Computed values

rutile TiO2 ((111) film at +1% biaxial strain, space group C2/c, the ideal rutile cell's axes a ≤ b, single domain at 0 K and fixed strain) was studied in LDA (remark: the same calculation in r2SCAN+rVV10 missed its lab check; its symmetry isn't settled; undoped rutile TiO2 comes out much too soft), where its out-of-plane εr between E = −1 and +1 MV/cm equals 253, its induced out-of-plane polarisation at a field of 1 MV/cm equals 22.30 μC/cm2 and its capacitive energy density at 1 MV/cm (E ⊥ film plane) equals 9.72 J/cm³.
cerium-alloyed rutile TiO₂ containing 1 Ce in place of Ti per 8 formula units (stress-free, space group Cm, the ideal rutile cell's axes a ≤ b, single domain at 0 K and fixed strain) was studied in PBEsol (remark: the same calculation in r2SCAN+rVV10 missed its lab check; functionals disagree on how polar it is; the cell is polar, so this may be a frozen ferroelectric's response; undoped rutile TiO2 comes out much too soft), where its relative permittivity εr in the c direction from the D–E chord between ±1 MV/cm equals 145, its field-induced polarisation along c at 1 MV/cm, stiffer sense equals 11.08 μC/cm2, its electrostatic energy density stored under a c-axis field of 1 MV/cm in the stiffer sense equals 5.20 J/cm³, its induced polarization at 1 MV/cm in the softer direction along the c axis equals 14.33 μC/cm2 and its U_stored (E = 1 MV/cm, E ∥ c, softer polarity) equals 7.24 J/cm³.
Within LDA, perovskite LaScO3 ((001) film at +3% biaxial strain, space group P21/m, pseudocubic axes a ≤ b, single domain at 0 K and fixed strain) (remark: not checked against measurements) is found to have an out-of-plane εr between E = −1 and +1 MV/cm of 27.8, an induced out-of-plane polarisation at a field of 1 MV/cm of 2.37 μC/cm2 and a capacitive energy density at 1 MV/cm (E ⊥ film plane) of 1.19 J/cm³.
rutile TiO2 with 2 In for Ti and 2 F for O in 8 formula units (lowest arrangement found, stress-free, space group Amm2, the ideal rutile cell's axes a ≤ b, single domain at 0 K and fixed strain) was studied in LDA (remark: the same calculation in r2SCAN+rVV10 missed its lab check; undoped rutile TiO2 comes out much too soft), where its dielectric constant along b between fields of ±1 MV/cm equals 53.5, its induced polarisation along the b axis at 1 MV/cm, in the stiffer sense equals 4.56 μC/cm2, its dielectric energy density at 1 MV/cm applied in the less easily polarised sense of the b axis equals 2.25 J/cm³, its induced polarisation along the b axis at 1 MV/cm (softer polarity) equals 4.73 μC/cm2 and its stored energy density at 1 MV/cm along the b axis for the softer field polarity equals 2.36 J/cm³.
rock-salt MgO ((111) film clamped to the lattice of NbN, space group R-3m, pseudocubic axes a ≤ b ≤ c, single domain at 0 K and fixed strain) was studied in LDA (remark: not checked against measurements; r2SCAN+rVV10 misses the rise in permittivity seen in real (Be,Mg)O films), where its out-of-plane εr between E = −1 and +1 MV/cm equals 12.1, its induced out-of-plane polarisation at a field of 1 MV/cm equals 0.98 μC/cm2 and its capacitive energy density at 1 MV/cm (E ⊥ film plane) equals 0.49 J/cm³.
Within LDA, rutile TiO2 with 1 Hf for Ti in 8 formula units (stress-free, space group C2/m, the ideal rutile cell's axes a ≤ b, single domain at 0 K and fixed strain) (remark: the same calculation in r2SCAN+rVV10 missed its lab check; undoped rutile TiO2 comes out much too soft) is found to have a relative permittivity εr in the c direction from the D–E chord between ±1 MV/cm of 202, a polarization change ΔP along c under an applied field of 1 MV/cm of 17.82 μC/cm2 and a dielectric energy density at an applied field of 1 MV/cm in the c direction of 8.46 J/cm³.
perovskite SrTiO3 with 1 N for O and 1 F for O in 4 formula units (lowest arrangement found, stress-free, space group Pm, pseudocubic axes a ≤ b ≤ c, single domain at 0 K and fixed strain) was studied in r²SCAN+rVV10 with PBEsol's Born charges and ε∞ (remark: this method missed its lab check; functionals give different space groups; the cell is polar, so this may be a frozen ferroelectric's response; omits the quantum motion that keeps real SrTiO3 non-polar), where its dielectric constant along b between fields of ±1 MV/cm equals 105, its field-induced polarization along b at 1 MV/cm equals 9.24 μC/cm2 and its stored energy density at 1 MV/cm along the b axis equals 4.40 J/cm³.
Within r²SCAN+rVV10 with PBEsol's Born charges and ε∞, a (100) superlattice of anatase TiO2 and GeO2 (1 and 1 cation planes in turn, stress-free, space group P21/m, the ideal anatase cell's axes, single domain at 0 K and fixed strain) (remark: this method missed its lab check) is found to have an out-of-plane εr between E = ±1 MV/cm of 19.9, a polarization change ΔP⊥ under 1 MV/cm applied normal to the layers of 1.68 μC/cm2 and a stored energy density U at 1 MV/cm along the stacking direction of 0.84 J/cm³.
germanium-alloyed rutile TiO₂ containing 1 Ge in place of Ti per 8 formula units ((001)-oriented film under +2% biaxial strain, space group P1̄, axes of the ideal rutile cell with a ≤ b, single domain, 0 K, constant strain) was studied in r²SCAN+rVV10 with PBEsol's Born charges and ε∞ (remark: this method missed its lab check; functionals disagree on whether it's polar; undoped rutile TiO2 comes out much too soft), where its out-of-plane εr between E = −1 and +1 MV/cm equals 163, its induced out-of-plane polarisation at a field of 1 MV/cm equals 14.32 μC/cm2 and its capacitive energy density at 1 MV/cm (E ⊥ film plane) equals 6.67 J/cm³.
Within LDA, a periodic anatase TiO₂/SiO₂ (001) heterostructure (1 and 1 cation planes in turn, stress-free, space group I-4m2, the ideal anatase cell's axes a ≤ b, single domain at 0 K and fixed strain) (remark: the same calculation in r2SCAN+rVV10 missed its lab check) is found to have an out-of-plane εr between E = ±1 MV/cm of 11.7, a polarization change ΔP⊥ under 1 MV/cm applied normal to the layers of 0.95 μC/cm2 and a stored energy density U at 1 MV/cm along the stacking direction of 0.47 J/cm³.
a rutile cell of 16 TiO₂ formula units with 2 Ti replaced with Dy and 1 O atom removed (lowest in energy of the configurations sampled, zero-stress P1 structure, undistorted rutile axes a ≤ b, monodomain at 0 K with strain held fixed) was studied in LDA (remark: the same calculation in r2SCAN+rVV10 missed its lab check; the rutile cell is partly reconstructed; the rutile cell can't hold a distortion that may lower it; seems to include a switch that may be irreversible; the cell is polar, so this may be a frozen ferroelectric's response; undoped rutile TiO2 comes out much too soft), where its relative permittivity εr in the c direction from the D–E chord between ±1 MV/cm equals 189, its field-induced polarisation along c at 1 MV/cm, stiffer sense equals 10.57 μC/cm2, its electrostatic energy density stored under a c-axis field of 1 MV/cm in the stiffer sense equals 4.82 J/cm³, its induced polarization at 1 MV/cm in the softer direction along the c axis equals 22.68 μC/cm2 and its U_stored (E = 1 MV/cm, E ∥ c, softer polarity) equals 9.49 J/cm³.
Within PBEsol, SrZrO₃ (perovskite) (-1% biaxially strained (001) film, P21/m structure, pseudo-cubic axes a ≤ b, single-domain fixed-strain response at 0 K) (remark: not checked against measurements) is found to have an out-of-plane εr between E = −1 and +1 MV/cm of 39.8, an induced out-of-plane polarisation at a field of 1 MV/cm of 3.43 μC/cm2 and a capacitive energy density at 1 MV/cm (E ⊥ film plane) of 1.71 J/cm³.
Within r²SCAN+rVV10 with PBEsol's Born charges and ε∞, a B1-MgO/B1-BeO (111) superlattice (4 and 2 cation planes in turn, stress-free, space group P1, pseudocubic axes a ≤ b ≤ c, single domain at 0 K and fixed strain) (remark: not checked against measurements; the rock-salt cell is partly reconstructed; functionals give different space groups; r2SCAN+rVV10 misses the rise in permittivity seen in real (Be,Mg)O films) is found to have an out-of-plane εr between E = ±1 MV/cm of 9.66, a polarization induced by 1 MV/cm (normal to the layers, in the stiffer sense) of 0.76 μC/cm², an energy density stored at 1 MV/cm (normal to the layers, in the stiffer sense) of 0.38 J/cm³, a polarization induced by 1 MV/cm (normal to the layers, in the softer sense) of 0.77 μC/cm² and an energy density stored at 1 MV/cm (normal to the layers, in the softer sense) of 0.38 J/cm³.
CaTiO₃ (perovskite) ((001) film at +3% biaxial strain, space group Pmn21, pseudocubic axes a ≤ b, single domain at 0 K and fixed strain) was studied in PBEsol (remark: the same calculation in r2SCAN+rVV10 missed its lab check; the cell is polar, so this may be a frozen ferroelectric's response; r2SCAN+rVV10 overestimates undoped CaTiO3's permittivity), where its out-of-plane εr between E = −1 and +1 MV/cm equals 58.2, its induced out-of-plane polarisation at a field of 1 MV/cm equals 5.06 μC/cm2 and its capacitive energy density at 1 MV/cm (E ⊥ film plane) equals 2.50 J/cm³.
anatase-type TiO₂ with Ti-site co-doping by 2 Y and 1 Mo per 8 formula units (lowest-energy arrangement identified, zero stress, space group P1, ideal anatase setting with a ≤ b, monodomain, clamped (constant-strain) response at 0 K) was studied in PBEsol (remark: the same calculation in r2SCAN+rVV10 missed its lab check; the anatase cell is partly reconstructed; seems to include a switch that may be irreversible; the cell is polar, so this may be a frozen ferroelectric's response), where its dielectric constant along b between fields of ±1 MV/cm equals 88.8, its induced polarisation along the b axis at 1 MV/cm, in the stiffer sense equals 3.66 μC/cm2, its dielectric energy density at 1 MV/cm applied in the less easily polarised sense of the b axis equals 1.71 J/cm³, its induced polarisation along the b axis at 1 MV/cm (softer polarity) equals 11.89 μC/cm2 and its stored energy density at 1 MV/cm along the b axis for the softer field polarity equals 2.44 J/cm³.
Within r²SCAN+rVV10 with PBEsol's Born charges and ε∞, Ruddlesden-Popper-type Sr₂TiO₄ with hafnium substituting for 2 of the titanium atoms in 4 formula units (lowest arrangement found, stress-free, space group P21/c, the ideal Ruddlesden-Popper cell's axes a ≤ b, single domain at 0 K and fixed strain) (remark: this method missed its lab check) is found to have a dielectric constant along b between fields of ±1 MV/cm of 37.8, a field-induced polarization along b at 1 MV/cm of 3.26 μC/cm2 and a stored energy density at 1 MV/cm along the b axis of 1.63 J/cm³.